Ge2H6O2S (space group Cmcm)
functional: DD-r²SCANH
calculated lowest direct bandgap: 6.017 eV

As2C2F12N2Te4 (space group P21/c), at 3 GPa
functional: r²SCAN+D3(BJ)
calculated lowest direct bandgap: 1.559 eV

GaPRb (space group C2/m)
functional: SCAN
calculated lowest direct bandgap: 1.135 eV

BiC3LuN6 (space group R3)
functional: optB88-vdW
calculated lowest direct bandgap: 2.910 eV

Ag2AsInTe4 (space group I-4)
functional: hybrid DFT (HSE06)
calculated lowest direct bandgap: 1.415 eV

HfPtS4 (space group P1), at 1.5 GPa
functional: HSE06+D3(BJ)
calculated lowest direct bandgap: 1.628 eV

tetragonal CaO3Ti (space group I4/mcm), +2.4% strain applied along the [100] axis
functional: GW (G0W0 from r²SCAN)
calculated lowest direct bandgap: 3.910 eV
expt.: unstrained CaO3Ti (orthorhombic perovskite, Pnma): smallest direct gap = 3.5 eV (Gamma-Gamma, approximate)

scheelite-type O4VY, (100) plane strained biaxially by -2.4%
functional: OFR2
calculated lowest direct bandgap: 2.896 eV
expt.: unstrained O4VY (I41/amd): optical gap = 4.0 eV (absorption edge, approximate)